NV⁻ in 3C-SiC with side C at (+0.5, +0.5, 0)% strain by VASP (PBE) → D value 1480 MHz, non-axial zero-field splitting parameter E 528 MHz, ¹³C Fermi contact term at C1 41.7 MHz
NV⁻ in diamond with back Si at (+1.8, +1.8, 0)% strain by VASP (PBE) → D value 2410 MHz, non-axial zero-field splitting parameter E 91.6 MHz, ¹³C Fermi contact term at C1 91.4 MHz, ¹³C dipolar hyperfine coupling b at C1 24.0 MHz